With ωB97X-D3(BJ), we obtain for the gas-phase formation of Al(CH3)F2 and CH4 from Al(CH3)2F and HF by protonolysis a length of the newly formed Al–F bond in the first product of 1.65 Å, a Mayer bond order (MBO) of the newly formed Al–F bond in the first product of 1.10, an Al Hirshfeld charge (first product) of 0.73 e, a r(H–C) for the bond formed in the second product of 1.10 Å and a Mayer bond order of the second product's new hydrogen–carbon bond of 1.00.
Calculations on the pre-reactive complex for gas-phase ligand exchange between RuHF4 and AlH3 to form RuH2F3 and AlH2F (spin multiplicity 4) with ωB97X-V yield an aluminum–fluorine distance for the bond that the reaction forms of 1.81 Å and a Mayer bond index of the Al-F bond that the reaction creates of 0.61.